Simulation summary

According to r2SCAN, for one domain at 0 K, CuLu3SiS7 (space group P6_3) has a magnitude of d_33 along [001] of 48.7 pC/N.
At the DFT (PBEsol) level, BaGe3 (space group P6_3/mmc) shows a ρ of 6.00 g cm⁻³ and an electronic DOS g(E_F) of 0.34 per eV per atom.